clean ruthenium (0001) surface, tetrakis(tert-butoxo)hafnium adsorbed on a full inhibitor layer of aniline (bound by aniline → C6H6N* + ½ H2; 1.9 per nm²), cell footprint 1.57 nm², gas pressure set to 10 Pa | transition-state theory on optB88-vdW//r²SCAN+rVV10 (remark: not checked against measurements; with estimated vibrations) | log10 of the equilibrium fractional coverage by the intact molecule, ignoring reactions (250 °C): -3.3
amorphous SiO₂ with 4.1 OH per 100 Å² of surface, tris(acetylacetonato)ruthenium adsorbed on a full inhibitor layer of (dimethylamino)trimethylsilane (bound by SiMe3(NMe2) + H* → SiC3H9* + C2H7N; 2.8 per nm²), cell footprint 1.45 nm², gas pressure set to 10 Pa | transition-state theory on r²SCAN+rVV10 (remark: not checked against measurements; crowded by its periodic images; one patch of a glass that a learned potential made; the slab has a lower form; with estimated vibrations) | log10 of the equilibrium fractional coverage by the intact molecule, ignoring reactions (250 °C): -8.0
amorphous Si3N4 with 4.3 NH2 and 4.3 NH per nm², (cyclopentadienyl)tris(dimethylamido)hafnium adsorbed on a full inhibitor layer of acetic acid (bound by AcOH + NH2* → C2H3O2* + NH3; 4.3 per nm²), 1.16 nm² cell, gas at 10 Pa | transition-state theory on ωB97M-V//r²SCAN+rVV10 (remark: not checked against measurements; one patch of a glass that a learned potential made; the slab has a lower form; with estimated vibrations) | log10 of the equilibrium fractional coverage by the intact molecule, ignoring reactions (250 °C): -6.5
bare W(110), tetrakis(tert-butoxo)hafnium adsorbed on a full inhibitor layer of butylphosphonic acid (bound by BuPO3H2 → PC4H10O3* + ½ H2; 5.4 per nm²), 1.48 nm² cell, gas at 10 Pa | transition-state theory on r²SCAN+rVV10 (remark: not checked against measurements; with estimated vibrations) | log10 of the equilibrium fractional coverage by the intact molecule, ignoring reactions (250 °C): -9.5
amorphous Al2O3 with 7.2 OH per nm², trimethylaluminium adsorbed on a full inhibitor layer of (dimethylamino)trimethylsilane (bound by SiMe3(NMe2) + H* → SiC3H9* + C2H7N; 2.7 per nm²), less one molecule per cell,, 1.11 nm² cell, gas at 10 Pa | transition-state theory on optB88-vdW//r²SCAN+rVV10 (remark: not checked against measurements; one patch of a glass that a learned potential made; the slab has a lower form; with estimated vibrations) | log10 of the equilibrium fractional coverage by the intact molecule, ignoring reactions (250 °C): 0.0
clean TiN(100) surface, butanal adsorbed, cell footprint 1.16 nm², gas pressure set to 10 Pa | transition-state theory on optB88-vdW//r²SCAN+rVV10 (remark: not checked against measurements) | log10 of the equilibrium fractional coverage by the intact molecule, ignoring reactions (250 °C): -1.4